First-principles data

## Na3Al(HPO4)(PO4)(OH) [C2/m]
DFT-r2SCAN results
shear modulus: 35.2 GPa
Young's modulus: 89.7 GPa
Poisson ratio: 0.28
density: 2.70 g/cm³
hydrostatic bulk modulus: 65.4 GPa
universal anisotropy index: 0.39

## BaCo2Si2O7 [#15]
r²SCAN+U results
shear modulus: 37.4 GPa
Young's modulus: 94.3 GPa
Poisson ratio: 0.26
density: 4.41 g/cm³
hydrostatic bulk modulus: 63.0 GPa
universal anisotropy index: 0.45

## PdAlF6 [P-1]
DFT-r2SCAN results
shear modulus: 39.6 GPa
Young's modulus: 93.4 GPa
Poisson ratio: 0.18
density: 4.47 g/cm³
hydrostatic bulk modulus: 44.6 GPa
universal anisotropy index: 3.5

## Ba4ScRu3O12 [#166]
DFT-r2SCAN results
shear modulus: 47.6 GPa
Young's modulus: 127 GPa
Poisson ratio: 0.33
density: 6.50 g/cm³
hydrostatic bulk modulus: 124 GPa
universal anisotropy index: 0.81

## Al7C3N3 [#186]
DFT-r2SCAN results
shear modulus: 114 GPa
Young's modulus: 283 GPa
Poisson ratio: 0.24
density: 3.08 g/cm³
hydrostatic bulk modulus: 181 GPa
universal anisotropy index: 0.22
experiment: density 3.102 g/cm³ (X-ray density, X-ray diffraction)

## Sr3Ca [Pmmm]
DFT-r2SCAN results
shear modulus: 6.4 GPa
Young's modulus: 16.5 GPa
Poisson ratio: 0.29
density: 2.37 g/cm³
hydrostatic bulk modulus: 12.9 GPa
universal anisotropy index: 3.7

## MnGaTaO6 [#102]
r²SCAN+U results
shear modulus: 119 GPa
Young's modulus: 305 GPa
Poisson ratio: 0.28
density: 7.19 g/cm³
hydrostatic bulk modulus: 234 GPa
universal anisotropy index: 1.3

## strontium orthogermanate [#33]
DFT-r2SCAN results
shear modulus: 44.7 GPa
Young's modulus: 114 GPa
Poisson ratio: 0.28
density: 4.96 g/cm³
hydrostatic bulk modulus: 84.4 GPa
universal anisotropy index: 0.14

## NiAu2GaO6 [#15]
r²SCAN+U results
shear modulus: 66.5 GPa
Young's modulus: 175 GPa
Poisson ratio: 0.32
density: 9.12 g/cm³
hydrostatic bulk modulus: 144 GPa
universal anisotropy index: 2.8

## GeV2O4F2 [Pnma]
r²SCAN+U results
shear modulus: 63.2 GPa
Young's modulus: 161 GPa
Poisson ratio: 0.27
density: 4.44 g/cm³
hydrostatic bulk modulus: 116 GPa
universal anisotropy index: 0.28

## Ni2Pt5B4 [#12]
DFT-r2SCAN results
shear modulus: 55.2 GPa
Young's modulus: 147 GPa
Poisson ratio: 0.33
density: 14.8 g/cm³
hydrostatic bulk modulus: 115 GPa
universal anisotropy index: 3.5

## SmIrIn2 [Cmcm]
DFT-r2SCAN results
shear modulus: 33.5 GPa
Young's modulus: 90.4 GPa
Poisson ratio: 0.35
density: 10.6 g/cm³
hydrostatic bulk modulus: 98.7 GPa
universal anisotropy index: 1.7

## C14H26N2O12Zn [#2]
r²SCAN+rVV10 results
shear modulus: 7.9 GPa
Young's modulus: 21.0 GPa
Poisson ratio: 0.34
density: 1.68 g/cm³
hydrostatic bulk modulus: 16.9 GPa
universal anisotropy index: 13

## HfNb2Si2 [P4/mbm]
DFT-r2SCAN results
shear modulus: 129 GPa
Young's modulus: 315 GPa
Poisson ratio: 0.22
density: 8.51 g/cm³
hydrostatic bulk modulus: 187 GPa
universal anisotropy index: 0.04

## Mg4NiAu3 [#123]
DFT-r2SCAN results
shear modulus: 36.2 GPa
Young's modulus: 96.3 GPa
Poisson ratio: 0.33
density: 9.36 g/cm³
hydrostatic bulk modulus: 93.9 GPa
universal anisotropy index: 2.5

## MgSc6S8 [#225]
DFT-r2SCAN results
shear modulus: 63.1 GPa
Young's modulus: 155 GPa
Poisson ratio: 0.22
density: 3.26 g/cm³
hydrostatic bulk modulus: 93.6 GPa
universal anisotropy index: 0.50

## TaFe4Al3 [#123]
DFT-r2SCAN results
shear modulus: 107 GPa
Young's modulus: 261 GPa
Poisson ratio: 0.21
density: 7.83 g/cm³
hydrostatic bulk modulus: 152 GPa
universal anisotropy index: 0.22

## Sr6PdPt [#38]
r²SCAN+rVV10 results
shear modulus: 11.7 GPa
Young's modulus: 29.6 GPa
Poisson ratio: 0.27
density: 4.52 g/cm³
hydrostatic bulk modulus: 20.5 GPa
universal anisotropy index: 0.38

## TlMgInCl6 [#163]
r²SCAN+rVV10 results
shear modulus: 8.9 GPa
Young's modulus: 23.5 GPa
Poisson ratio: 0.33
density: 3.62 g/cm³
hydrostatic bulk modulus: 20.0 GPa
universal anisotropy index: 2.4

## C6H12Br2N4NiO2 [#14]
r²SCAN+rVV10 results
shear modulus: 6.0 GPa
Young's modulus: 15.9 GPa
Poisson ratio: 0.33
density: 2.20 g/cm³
hydrostatic bulk modulus: 14.9 GPa
universal anisotropy index: 1.1

## Ti4Pd3Cu4 [#71]
DFT-r2SCAN results
shear modulus: 46.9 GPa
Young's modulus: 128 GPa
Poisson ratio: 0.37
density: 8.17 g/cm³
hydrostatic bulk modulus: 157 GPa
universal anisotropy index: 5.5

## Ir3Si7 [Im-3m]
DFT-r2SCAN results
shear modulus: 126 GPa
Young's modulus: 315 GPa
Poisson ratio: 0.25
density: 8.70 g/cm³
hydrostatic bulk modulus: 206 GPa
universal anisotropy index: 0.02

## BaLaBiO4 [#74]
DFT-r2SCAN results
shear modulus: 24.6 GPa
Young's modulus: 67.9 GPa
Poisson ratio: 0.38
density: 6.51 g/cm³
hydrostatic bulk modulus: 94.4 GPa
universal anisotropy index: 1.0

## SrLaAl3O7 [#35]
DFT-r2SCAN results
shear modulus: 58.8 GPa
Young's modulus: 151 GPa
Poisson ratio: 0.29
density: 4.27 g/cm³
hydrostatic bulk modulus: 118 GPa
universal anisotropy index: 0.18

## Cu4CrSe4 [#121]
DFT-r2SCAN results
shear modulus: 26.4 GPa
Young's modulus: 69.9 GPa
Poisson ratio: 0.33
density: 5.91 g/cm³
hydrostatic bulk modulus: 67.1 GPa
universal anisotropy index: 0.32

## Zr3ZnC2 [#194]
DFT-r2SCAN results
shear modulus: 69.0 GPa
Young's modulus: 177 GPa
Poisson ratio: 0.28
density: 6.36 g/cm³
hydrostatic bulk modulus: 133 GPa
universal anisotropy index: 0.93

## caesium hexachlorogermanate [#225]
r²SCAN+rVV10 results
shear modulus: 8.3 GPa
Young's modulus: 21.2 GPa
Poisson ratio: 0.27
density: 3.50 g/cm³
hydrostatic bulk modulus: 15.6 GPa
universal anisotropy index: 0.44
experiment: density 3.45 g/cm³ ((NH4)2PtCl6 type, single crystal)

## Fe4Ni2GeSi [#115]
DFT-r2SCAN results
shear modulus: 84.9 GPa
Young's modulus: 223 GPa
Poisson ratio: 0.31
density: 8.01 g/cm³
hydrostatic bulk modulus: 198 GPa
universal anisotropy index: 1.6

## Bi6IrO12 [#148]
DFT-r2SCAN results
shear modulus: 26.4 GPa
Young's modulus: 71.0 GPa
Poisson ratio: 0.35
density: 9.44 g/cm³
hydrostatic bulk modulus: 74.5 GPa
universal anisotropy index: 3.5

## Li2PdIn [#216]
DFT-r2SCAN results
shear modulus: 21.7 GPa
Young's modulus: 58.7 GPa
Poisson ratio: 0.35
density: 6.08 g/cm³
hydrostatic bulk modulus: 65.8 GPa
universal anisotropy index: 4.0

## WPO5 [P212121]
r²SCAN+U results
shear modulus: 46.1 GPa
Young's modulus: 112 GPa
Poisson ratio: 0.22
density: 4.61 g/cm³
hydrostatic bulk modulus: 55.5 GPa
universal anisotropy index: 1.2

## NbWB2 [#38]
DFT-r2SCAN results
shear modulus: 208 GPa
Young's modulus: 511 GPa
Poisson ratio: 0.23
density: 11.4 g/cm³
hydrostatic bulk modulus: 315 GPa
universal anisotropy index: 0.14